Computed values

Calculations on O$_4$SSr (I4$_1$/a, no. 88) with DFT-r2SCAN yield a formation energy of -2.39 eV/atom. As measured, O4SSr (Pnma) has a formation enthalpy of -1444.7 kJ/mol, or -2.4956 eV/atom (298 K).
Calculations on Rh$_2$V$_3$ (I4/mmm, no. 139) with DFT-r2SCAN yield a volume of 13.7 Å³/atom.
With DFT-r2SCAN, we obtain for the (10-10) surface of HfW4C5 (P63/mmc) a surface energy of 3.20 J/m2.
Calculations on the N$_4$Pa$_3$(411) surface (I$\bar{4}$3d, no. 220) with DFT-r2SCAN yield a surface energy of 1.31 J/m2.
Calculations on Nb$_3$S$_6$Sb (P6$_3$22, no. 182) with r2SCAN+rVV10 yield a volume of 20.1 Å³/atom.
With r2SCAN+rVV10, we obtain for S$_5$Zn$_3$Zr (Pmma, no. 51) a volume of 20.2 Å³/atom.
With r2SCAN+rVV10, we obtain for MoO$_7$Zr$_2$ (P2$_1$/c, no. 14) a formation energy of -3.11 eV/atom.
Calculations on F$_2$MoO$_4$Ti (P2$_1$/m, no. 11) with r2SCAN+rVV10 yield a formation energy of -2.81 eV/atom.
Calculations on the LiNbRu$_2$(110) surface (Fm$\bar{3}$m, no. 225) with DFT-r2SCAN yield a work function of 4.29 eV.
With DFT-r2SCAN, we obtain for MoO$_6$Sc$_2$ (C2/c, no. 15) (nonmagnetic calculation) a formation energy of -3.07 eV/atom.
Calculations on O$_4$PtSc$_2$ (P2$_1$/c, no. 14) (nonmagnetic calculation) with DFT-r2SCAN yield a volume of 11.7 Å³/atom.
Calculations on AlB$_3$C$_3$ (C2/m, no. 12) with diffusion Monte Carlo on cohesion (with LDA's fixed nodes, against r2SCAN) yield a correction by diffusion Monte Carlo to the cohesive energy of -0.04 eV per atom.
With r2SCAN+rVV10, we obtain for BeSnN2 (P21) a magnetic moment of 0.00 μB/atom.
Calculations on BeO (Pa-3) with DFT-r2SCAN yield a density of 3.08 g/cm³, an energy above competing phases of 376 meV/atom and a cohesive energy of 5.92 eV/atom. Experiment gives BeO (P63mc) a density of 2.9 g/cm³ (ceramic, 99.5% BeO) and a cohesive energy of 6.093 eV per atom.
Calculations on N$_2$PtS$_2$Sr$_3$ (P$\bar{1}$, no. 2) with DFT-r2SCAN yield a density of 4.89 g/cm³, an energy above competing phases of 199 meV/atom, a cohesive energy of 4.66 eV/atom and a states at Fermi level of 0.15 per eV per atom.
With DFT-r2SCAN, we obtain for OSi$_2$Ti$_5$ (P2$_1$/m, no. 11) a formation energy of -1.20 eV/atom.
Calculations on the titanite-type CaO$_5$Si$_2$(100) surface (C2/c, no. 15) with DFT-r2SCAN yield an ionization potential of 6.81 eV.
Calculations on LaFe2CAs (Cmcm) with DFT-r2SCAN yield a formation energy of -0.40 eV/atom.
With DFT-HSE06, we obtain for Ta3N5 (Cmcm) a magnetic moment of 0.00 μB/atom.
With DFT-HSE06, we obtain for As$_4$Cs$_6$W (P$\bar{4}$3m, no. 215) a calculated band gap of 0.46 eV.
With r2SCAN+U, we obtain for HfLaMnO$_5$ (Cc, no. 9) a formation energy of -3.28 eV/atom.
Calculations on AlCu$_2$FeO$_5$ (P$\bar{1}$, no. 2) with r2SCAN+U yield a density of 5.25 g/cm³ and an energy above competing phases of 73 meV/atom.
Calculations on MgZr(BO3)2 (R-3) with DFT-r2SCAN yield a density of 3.91 g/cm³, an energy above competing phases of 16 meV/atom and a cohesive energy of 6.72 eV/atom.
Calculations on NO$_3$P$_2$ScTh$_3$ (P3m1, no. 156) with DFT-r2SCAN yield a shear modulus of 77 GPa and a Young's modulus of 194 GPa.
With DFT-r2SCAN, we obtain for As$_2$Mn$_2$O$_2$Sr$_2$Zn (I4/mmm, no. 139) a density of 5.54 g/cm³, an energy above competing phases of 39 meV/atom and a cohesive energy of 4.13 eV/atom.
With DFT-r2SCAN, we obtain for CoIr$_3$Mn$_4$ (P6$_3$/mmc, no. 194) a largest atomic moment of 3.58 μB, a magnetisation of 0.00 T, a size of the spin polarisation at Fermi level of 0.00 % and a lead of parallel spins over the best other order of -244 meV per magnetic atom.
With DFT-r2SCAN, we obtain for Ru5B2 (Cm) a formation energy of -0.14 eV/atom.
With DFT-r2SCAN, we obtain for GaInO (P6$_3$/mmc, no. 194) a volume of 19.1 Å³/atom.
Calculations on Ta2O4(CO3) (P21/c) with r2SCAN+rVV10 yield a volume of 11.3 Å³/atom.
With r2SCAN+U+rVV10, we obtain for Cl$_5$IrNi (Fddd, no. 70) a calculated least direct gap of 1.87 eV.
Calculations on InMoO3 (P21/m) with DFT-r2SCAN yield a density of 5.38 g/cm³, an energy above competing phases of 76 meV/atom and a cohesive energy of 5.12 eV/atom.
Calculations on AsNi$_2$O$_5$ (C2/c, no. 15) with r2SCAN+U yield a bulk modulus of 113 GPa.